First-principles data

crystal	symmetry	case	method	net spin moment of the cell [μB]	largest spin moment on one atom [μB]
CuPt-ordered In$_{0.5}$Ga$_{0.5}$Sb	R3m, #160	neutral $\mathrm{Sb_{In}}$ center, supercell size: 28 atoms	HSE06	0.000	0.000